[HSE06 on r2SCAN geometries] amorphous In-Zn-O with In:Zn = 1:2, O atom (bonded to 1 In and 3 Zn; 2.90 Å from the defect) (the lower in coupling of 2 such) at an O vacancy holding two H (charge +2; as one H on metal and a hydroxyl; the missing O was bonded to 1 In and 3 Zn; nearest metals Zn at 1.9 Å, Zn at 2.0 Å, In at 2.2 Å, Zn at 2.2 Å and Zn at 2.8 Å) (remark: such values missed their lab check; a learned potential made the glass; the sign means little, as η is near 1): oxygen-17 quadrupolar coupling C_Q = -1.61 MHz
[r2SCAN+rVV10] polar orthorhombic (Pca21) HfO2 with Gd on 6.25% of the cation sites and compensating vacancies on 1.56% of the O sites, (001) film at +2% biaxial strain, one quasi-random Hf30Gd2O63 cell, uniform polarization reversal with the polar and spacer layers swapping roles: mean anion travel with respect to the cation sublattice = 0.488 Å, Z* of an anion averaged over its travel = -1.86 e
[optB88-vdW on rev-vdW-DF2 geometries] bare WC(0001), ending in W, ordered monolayer of the thiol C18H38S (R-SH → RS* + ½ H2, R = octadecyl), 4.55 molecules per nm², 1 per cell (remark: this kind of calculation missed its lab check; such changes were mostly too negative; noisy by about 0.05 eV): Φ_coated − Φ_uncoated = -2.23 eV
[optB88-vdW//rev-vdW-DF2] reaction MoH2(Cp)* → MoH2* + (Cp)* on Si-terminated Mo5Si3(110) (remark: this method puts whole depositions too far uphill): reaction energy at infinite separation of the adsorbed species = 2.13 eV
[r2SCAN+rVV10] wurtzite-phase Al0.67Sc0.33N (0001) layer between two grounded Ti-terminated TiN (111) contacts, 8 cation planes thick, ordered alloy with zigzag chains of the rarer cation, rock-salt TiN strained to fit the film, single domain, with In in place of all the outermost cations at its top interface (remark: not checked against measurements; the electrode is strained by up to 5.6%; an interface reacted; such voltages were far off in lab checks, mostly with the wrong sign): V_built-in (top-electrode minus bottom-electrode electron barrier, zero electric displacement) = 0.47 V
[HSE06 on r2SCAN geometries] amorphous Ga-Zn oxide (Ga:Zn = 5:1), O atom (bonded to 3 Ga at 1.81 to 1.93 Å), defect-free, quenched sample 5 (remark: such values missed their lab check; a learned potential made the glass): oxygen-17 quadrupolar coupling C_Q = 5.76 MHz
[binary-encounter-Bethe (BEB) theory on G0W0 levels//ωB97X-D3(BJ)] gaseous H2NCH2CH2NH2, name: ethylenediamine (remark: not checked against measurements): ⟨σ_ion v⟩ for Maxwellian electrons at kT_e = 2 eV = 3e-16 m³/s, ⟨σ_ion v⟩ for Maxwellian electrons at kT_e = 3 eV = 2.3e-15 m³/s, ⟨σ_ion v⟩ for Maxwellian electrons at kT_e = 5 eV = 1.5e-14 m³/s, ⟨σ_ion v⟩ for Maxwellian electrons at kT_e = 10 eV = 7.7e-14 m³/s
[optB88-vdW//rev-vdW-DF2] reaction Ir(EtCp)(chd)* → Ir(cyclo[C(CHCH3)CHCHCHCH])(chd)* + H* on Ir(111) precovered with 5.6 NH per nm², 1.61 nm² cell, chd: 1,3-cyclohexadiene (remark: the same calculation in rev-vdW-DF2 missed its lab check on clean surfaces' barriers; the layer rearranges into a lower form than its reference; the barrier may be too high, as the path starts above the reactants' lowest state; counts from the reactant's rearranged layer; the top may be too high, as its layer is in a higher form than the reactant's; the search may have missed a lower arrangement of the layer): forward activation barrier from the adsorbed reactant = 1.54 eV
[HSE06] extra O atom at an interstitial site near the amorphous HfO2/amorphous In3GaZn2O8 interface, 4.3 Å into the amorphous In3GaZn2O8 from interface 2, bonded to 2 In + 2 Zn at charge +2, bonded to 3 In + 1 Zn at charge -2 (remark: one site in one model; this method missed its lab check): 17O isotropic hyperfine interaction at the main spin-bearing atom, charge state -1 = -35.3 MHz
[RPBE//rev-vdW-DF2] reaction Hf(CH3)2Cp2(g) + SiHCl3(g) + 8 H2(g) → HfSi(s) + 9/2 C2H4(g) + 3 CH4(g) + 3 HCl(g) (remark: this method missed its lab check, putting depositions too far uphill): electronic energy of reaction = -1.19 eV, thermodynamic driving force as ΔG of reaction at 200 °C, each gas at 1 bar = -1.35 eV, thermodynamic driving force as ΔG of reaction at 300 °C, each gas at 1 bar = -1.58 eV, thermodynamic driving force as ΔG of reaction at 400 °C, each gas at 1 bar = -1.78 eV
[LAK on r2SCAN geometries] amorphous phase of In-Ga-Zn-O with 3:1:1 cation stoichiometry, O atom (bonded to 1 In and 2 Ga; 2.47 Å from the defect) at an O vacancy holding one H (charge -1; as H on metal; the missing O was bonded to 2 In and 1 Ga; nearest metals In at 2.0 Å, Ga at 2.2 Å, In at 2.3 Å, In at 3.4 Å and Ga at 3.6 Å) (remark: such values missed their lab check; a learned potential made the glass; metals trap two of the electrons, and in HSE06 such forms are almost never as stable as charge +1): oxygen-17 quadrupolar coupling C_Q = 3.77 MHz
[DD-r2SCAN] wurtzite AlN (No. 186), Mg-S pair (Mg_Al–S_N), in its lowest form at each charge (remark: not checked against measurements): V_rel (q = +1, EF = VBM) = 16.3 Å3, relaxation volume ΔV_rel of the +1 charge state, Fermi energy at the conduction band edge = 23.3 Å3, sensitivity of the defect formation energy to biaxial tensile strain in the (001) plane, charge state +1, electron chemical potential at the VBM = -309 meV/%, minimum ∂E_form/∂ε over orientations, uniaxial tension along [100] with lateral relaxation, charge state +1, Fermi level at Ev = -122 meV/%, strain coefficient of the formation energy (tension positive) for uniaxial loading along [100] with free lateral relaxation, most positive over orientations, charge +1, Fermi level at EV = -104 meV/%
[HSE06] β-Ga2O3, In-Mg pair (In_Ga–Mg_Ga), charge 0, spin 1/2, on the Ga site with 6 O at a mean 2.00 Å and the Ga site with 6 O at a mean 2.00 Å, about C1 symmetry, nucleus: Ga with 6 O at 1.93 to 2.09 Å, 2.09 Å from the atom with the most spin (remark: the isotropic part lacks core polarization): A_iso(⁶⁹Ga) = -41.2 MHz, dipolar hyperfine coupling T(⁶⁹Ga) (A∥ = A_iso + 2T) = 0.32 MHz
[r2SCAN] amorphous In-Zn-O with In:Zn = 1:5, Zn atom (neighbours O at 1.89, 1.90, 1.91 and 2.26 Å; nearest metal Zn at 2.89 Å; 2.17 Å from the defect) at interstitial H (charge +1; as a hydroxyl; nearest metals Zn at 2.2 Å, Zn at 2.4 Å, Zn at 2.4 Å, Zn at 2.7 Å and In at 2.7 Å) (remark: such values missed their lab check; a learned potential made the glass; includes a lasting rearrangement of the glass): C_Q(⁶⁷Zn) = 37.4 MHz, asymmetry parameter η of the electric field gradient tensor = 0.42
[rev-vdW-DF2] SiH2Cl adsorbed on Si-terminated Mo3Si(110) precovered with 8.9 Cl per nm², 1.35 nm² cell: sum of net atomic Bader charges over the adsorbate = 0.17 e, ΔΦ_ads = 0.02 eV, highest harmonic vibrational frequency of the adsorbate = 2195 1/cm
[ωB97M-V/SMD//B3LYP-D4] fourth transition state in the aqueous cleavage of the In-O bond of In(OH)2(H2O)-OSi(OH)3 (a cluster model of a silicate of In) by HF2⁻, 3 further explicit waters, etchant at 1 mol/L, a path on which the metal first binds the new group; at this point: In-O breaks: WBI(In–O_leaving) = 0.06, IAO charge on the central In atom = 1.60 e, IAO charge on the leaving O = -0.90 e
[ωB97X-D3(BJ)] entrance-channel complex for gas-phase formation of CH3SiHClSiCl(CH3)CH3 from SiCl(CH3)3 and SiHCl by insertion, singlet: Si–C distance (bond broken in the reaction) = 1.85 Å, Si–C Mayer BO (bond cleaved in the reaction) = 1.18, Si–Si distance (bond formed in the reaction) = 3.89 Å, Mayer bond index for the Si-Si bond formed by the reaction = 0.00, r(Si–C) for the bond made in the reaction = 3.91 Å, Si-C MBO (bond formed on reaction) = 0.00
[r2SCAN] amorphous Ga-Zn-O with Ga:Zn = 1:5, O atom (bonded to 1 Ga and 2 Zn; 3.84 Å from the defect) at an O vacancy holding two H (charge +2; as one H on metal and a hydroxyl; the missing O was bonded to 2 Ga and 1 Zn; nearest metals Ga at 1.7 Å, Zn at 2.0 Å, Ga at 2.9 Å, Zn at 3.0 Å and Ga at 3.3 Å) (remark: not checked against measurements; a learned potential made the glass; without the cell's charged background, about 0.2 eV higher per unit of positive charge; with the core hole its sign may differ): initial-state contribution to the O 1s binding energy shift from the average over O atoms in the defect-free film = -0.21 eV, defect-induced initial-state shift in the O 1s binding energy of the same atom = -0.07 eV
[r2SCAN+rVV10] polar orthorhombic (Pca21) HfO2 with Y on 6.25% of the cation sites and compensating vacancies on 1.56% of the O sites, (111) film at +2% biaxial strain, one quasi-random Hf30Y2O63 cell, uniform polarization reversal through the tetragonal structure (remark: the tetragonal structure is distorted): mean anion travel with respect to the cation sublattice = 0.492 Å, Z* of an anion averaged over its travel = -1.93 e
[r2SCAN+rVV10] clean α-quartz SiO2(0001), its surface capped by siloxane (Si-O-Si) bridges, band of the umbrella of CH3 bonded to N (mixed with the antisymmetric deformation of CH3 bonded to N; 2 modes per cell) at the reacting site after the step SiMe3(NMe2) → SiMe3* + NMe2*, 1.4 nm² cell (remark: such values missed their lab check in r2SCAN+rVV10; the product may have lower forms): lower end of the band's harmonic frequency range = 1433 1/cm, harmonic wavenumber of the highest mode in the band = 1464 1/cm
[PBE0-D3(BJ)/SMD//B3LYP-D4] the aqueous cleavage of the Si-O bond of Si(OH)3-OSi(CH3)3 (a cluster model of a silylated oxide or low-k film) by acid hydrolysis with H3O⁺, 3 further explicit waters, etchant at 1 mol/L, associative path (remark: this method missed its lab check; probably too high, as the hydronium must stay beside the bond): effective activation Gibbs energy at 25 °C (maximum rise above the lowest preceding minimum, reactants included) = 90.7 kJ mol⁻¹, lg(k/s⁻¹) per bond from Eyring theory at 25 °C and c(etchant) = 1 mol/L = -3.1
[transition-state theory on PBEsol] single Ag atom adsorbed at a close-packed step of Nb(110) (remark: the same calculation in r2SCAN+rVV10 missed its lab check on barriers): Γ_hop per path for step descent at 25 °C = 1200 s⁻¹, Γ_hop per path for step descent at 100 °C = 79000 s⁻¹, Γ_hop per path for step descent at 250 °C = 8.9e+06 s⁻¹, Γ_hop per path for step descent at 400 °C = 1.2e+08 s⁻¹
[r2SCAN] an extra Ag atom in amorphous Ta2O5, charge -1, mean over cells' lowest sites (remark: this method missed its lab check; a learned potential made the glass; charge or spin leaves the guest in some cells): nearest-neighbor distance of Ag = 2.32 Å
[PBEsol (partly with r2SCAN force constants) + T-matrix and Boltzmann transport] m-HfO2, Cu interstitial defect (Cu_i), charge +1, no free-carrier scattering, averaged over directions (remark: the same calculation in r2SCAN missed its lab check on dopants that give free carriers; the defect's scattering is probably a little low; the host's anharmonic force constants fit less well than usual): defect concentration nd that lowers κL by 10% at room temperature = 6.8e+19 cm^-3
[rev-vdW-DF2] O/Mo(110) (2×1), 0.5 ML in threefold hollow sites, band of the symmetric N-H stretch of weakly hydrogen-bonded NH2 bonded to two Mo (one mode per cell) at the reacting site after the step NH3 → NH2* + H* (NH3 dissociates at a bond to H), 1.1 nm² cell (remark: such values missed their lab check in r2SCAN+rVV10; the product may have lower forms): harmonic vibrational wavenumber ν̃ = 3271 1/cm
[ωB97M-V/SMD//B3LYP-D4 with 12 explicit outer waters] [VO(H2O)5]²⁺(aq) + C2H4O7P2⁴⁻(aq) ⇌ [VO(C2H5O7P2)(OH)(H2O)2]²⁻(aq) + 2 H2O, ligand, in any protonation state: 1-hydroxyethane-1,1-diphosphonate (remark: this method missed its lab check; the method's mean absolute error on like measurements is 2.5 log units; a structure keeps a stray imaginary mode): log K for binding at 25 °C = 19.3, standard molar Gibbs energy of reaction at 25 °C = -110.2 kJ mol⁻¹
[HSE06] β-Si3N4, C-Ge pair (C_Si–Ge_Si), charge -1, spin 1/2, about C1 symmetry, nucleus: Si with 4 N at 1.72 to 1.75 Å, 2.75 Å from the atom with the most spin (remark: the isotropic part lacks core polarization): smallest-magnitude principal value of the ²⁹Si hyperfine tensor = -42.7 MHz, ²⁹Si A-tensor principal component of second-largest magnitude = -43.1 MHz, ²⁹Si principal hyperfine coupling constant of largest magnitude = -49.6 MHz
[RPBE//rev-vdW-DF2] SiHN(C(CH3)(NCH3))(CH3) adsorbed on Ni/Si-terminated NiSi(010) (axes b < a < c) (remark: the same calculation in rev-vdW-DF2 missed its lab check): ΔEf [CH4(g)/NH3(g)/SiH4(g)/H2(g) reference] = 4.64 eV
[RPBE on rescaled r2SCAN geometries] WSi2 (No. 139), P interstitial defect (P_i), under 1 bar each of PH3 and H2, if no compound forms (remark: not checked against measurements): log10 of the equilibrium concentration of dissolved P in atoms per host atom at 100 °C = -84.8, log10 of the equilibrium concentration of dissolved P in atoms per host atom at 400 °C = -46.6, log10 of the equilibrium concentration of dissolved P in atoms per host atom at 800 °C = -28.8
[G0W0 from r2SCAN + r2SCAN relaxation energies] luzonite AlGa3As4 (No. 215), Ga-site Nb (Nb_Ga), an ordered alloy (remark: less sure for a partly filled d or f shell; a charge may not be stable; not converged with the cell's size; not checked against measurements): (+/2+) double donor level above the valence band = 0.20 eV
[r2SCAN+rVV10] Ge(111) with one H on each top Ge atom, etch step I(g) → I (on the site's own Ge), with none of the surface's bonds parted (the first reaction of I• near the Ge-Ge back bond of (*Ge)3GeI), 1.25 nm² cell (remark: this method missed its lab check on barriers; a barrierless path may exist; a lower path may exist; another bond may react more easily; its electronic state is in doubt; semilocal DFT tends to lower or remove radicals' barriers; the product is barely a minimum; the saddle may be that of another motion): barrier height for the reverse reaction = 0.00 eV
[HSE06] InGaZnO4 (P2/m), Hf on In's site next to a vacancy of Ga, with its cations ordered, on the In site with 6 O neighbours at a mean 2.19 Å, net spin 1 μB at charge -1 and 0 μB at charge -2 (remark: such energies were too low in their lab check): vertical emission energy for radiative capture of an electron by the defect in charge state -1 = 0.31 eV, vertical photoionization energy for electron emission from charge state -2 = 2.49 eV, vertical emission energy for radiative hole capture at charge state -2 = 0.53 eV, vertical photoionization energy for hole emission from charge state -1 = 2.71 eV